Calculated properties

compound, space group, theory, result
Fe4Ni5Rh2, P-1, r²SCAN with spin–orbit coupling, magnetic anisotropy constant 1.05 MJ/m³; magnetic anisotropy energy 0.095 meV per magnetic atom; magnetic anisotropy field 1.7 T; magnetic hardness parameter 0.75; bound on the energy product 470 kJ/m³
TiFeCuAl, F-43m, r²SCAN with spin–orbit coupling, magnetic anisotropy constant -0.090 MJ/m³; magnetic anisotropy energy -0.029 meV per magnetic atom
tetragonal HfNi12Ga3, #123, r²SCAN with spin–orbit coupling, magnetic anisotropy constant -0.15 MJ/m³; magnetic anisotropy energy -0.025 meV per magnetic atom
tetragonal CrNi14Pt, #123, r²SCAN with spin–orbit coupling, magnetic anisotropy constant 0.037 MJ/m³; magnetic anisotropy energy 0.0027 meV per magnetic atom
triclinic CsRb2CrF6, #2, r²SCAN with spin–orbit coupling, magnetic anisotropy constant 0.0022 MJ/m³; magnetic anisotropy energy 0.0026 meV per magnetic atom
orthorhombic La2Fe5B4, #69, r²SCAN with spin–orbit coupling, magnetic anisotropy constant 0.028 MJ/m³; magnetic anisotropy energy 0.0049 meV per magnetic atom
MnFeRuAs, F-43m, r²SCAN with spin–orbit coupling, magnetic anisotropy constant -1.27 MJ/m³; magnetic anisotropy energy -0.20 meV per magnetic atom
orthorhombic Sc5MnCo6, #71, r²SCAN with spin–orbit coupling, magnetic anisotropy constant 0.064 MJ/m³; magnetic anisotropy energy 0.010 meV per magnetic atom; magnetic anisotropy field 0.44 T; magnetic hardness parameter 0.78; bound on the energy product 27 kJ/m³
rhombohedral Ni2Se3, #167, r²SCAN with spin–orbit coupling, magnetic anisotropy constant 0.093 MJ/m³; magnetic anisotropy energy 0.025 meV per magnetic atom
orthorhombic V2Rh3Pd, #65, r²SCAN with spin–orbit coupling, magnetic anisotropy constant 0.26 MJ/m³; magnetic anisotropy energy 0.067 meV per magnetic atom; magnetic anisotropy field 3.0 T; magnetic hardness parameter 2.57; bound on the energy product 10 kJ/m³
orthorhombic CrFeAlB2, #38, r²SCAN with spin–orbit coupling, magnetic anisotropy constant 0.050 MJ/m³; magnetic anisotropy energy 0.014 meV per magnetic atom; magnetic anisotropy field 0.50 T; magnetic hardness parameter 0.99; bound on the energy product 13 kJ/m³
tetragonal MnPd6Cu, #123, r²SCAN with spin–orbit coupling, magnetic anisotropy constant -0.18 MJ/m³; magnetic anisotropy energy -0.13 meV per magnetic atom
orthorhombic Cr2SnTeO8, #65, r²SCAN with spin–orbit coupling, magnetic anisotropy constant 0.0033 MJ/m³; magnetic anisotropy energy 0.0014 meV per magnetic atom
orthorhombic HfCoNiPt, #47, r²SCAN with spin–orbit coupling, magnetic anisotropy constant 1.06 MJ/m³; magnetic anisotropy energy 0.37 meV per magnetic atom
tetragonal Ti5VSb2, #115, r²SCAN with spin–orbit coupling, magnetic anisotropy constant -0.14 MJ/m³; magnetic anisotropy energy -0.12 meV per magnetic atom
orthorhombic MoNi5Pt6, #71, r²SCAN with spin–orbit coupling, magnetic anisotropy constant 0.085 MJ/m³; magnetic anisotropy energy 0.028 meV per magnetic atom
tetragonal MgTi5Mn4, #123, r²SCAN with spin–orbit coupling, magnetic anisotropy constant -0.039 MJ/m³; magnetic anisotropy energy -0.018 meV per magnetic atom
Ni9Ga2Sb, P4/mmm, r²SCAN with spin–orbit coupling, magnetic anisotropy constant -0.086 MJ/m³; magnetic anisotropy energy -0.0093 meV per magnetic atom
tetragonal FeRhCu2, #119, r²SCAN with spin–orbit coupling, magnetic anisotropy constant 0.049 MJ/m³; magnetic anisotropy energy 0.015 meV per magnetic atom
spinel CuFeRh4S8, F-43m, r²SCAN with spin–orbit coupling, magnetic anisotropy constant -0.050 MJ/m³; magnetic anisotropy energy -0.075 meV per magnetic atom
orthorhombic Co6GaB2, #71, r²SCAN with spin–orbit coupling, magnetic anisotropy constant 0.25 MJ/m³; magnetic anisotropy energy 0.022 meV per magnetic atom; magnetic anisotropy field 0.63 T; magnetic hardness parameter 0.56; bound on the energy product 198 kJ/m³
MgMn3F8, Pm-3m, r²SCAN with spin–orbit coupling, magnetic anisotropy constant 0.015 MJ/m³
orthorhombic Sc6CoGa5, #65, r²SCAN with spin–orbit coupling, magnetic anisotropy constant 0.0016 MJ/m³; magnetic anisotropy energy 0.0022 meV per magnetic atom
cubic La3Co4Sn4, #217, r²SCAN with spin–orbit coupling, magnetic anisotropy constant -0.34 MJ/m³; magnetic anisotropy energy -0.13 meV per magnetic atom
Mn3Fe3Si2, R3m, r²SCAN with spin–orbit coupling, magnetic anisotropy constant -1.64 MJ/m³; magnetic anisotropy energy -0.16 meV per magnetic atom
cubic VCoRhCu, #216, r²SCAN with spin–orbit coupling, magnetic anisotropy constant -0.38 MJ/m³; magnetic anisotropy energy -0.11 meV per magnetic atom
orthorhombic ZrCoNi, #74, r²SCAN with spin–orbit coupling, magnetic anisotropy constant 0.10 MJ/m³; magnetic anisotropy energy 0.027 meV per magnetic atom
monoclinic Sr2Mn2SnO8, #12, r²SCAN with spin–orbit coupling, magnetic anisotropy constant 0.076 MJ/m³; magnetic anisotropy energy 0.041 meV per magnetic atom
hexagonal TiCrP, #189, r²SCAN with spin–orbit coupling, magnetic anisotropy constant 0.12 MJ/m³; magnetic anisotropy energy 0.029 meV per magnetic atom
orthorhombic MgZrTi, #63, r²SCAN with spin–orbit coupling, magnetic anisotropy constant 0.018 MJ/m³; magnetic anisotropy energy 0.0070 meV per magnetic atom
tetragonal Mg2RhPd9, #123, r²SCAN with spin–orbit coupling, magnetic anisotropy constant 0.047 MJ/m³; magnetic anisotropy energy 0.053 meV per magnetic atom
LiFeGe2O6, C2/c, r²SCAN with spin–orbit coupling, magnetic anisotropy constant 0.047 MJ/m³; magnetic anisotropy energy 0.032 meV per magnetic atom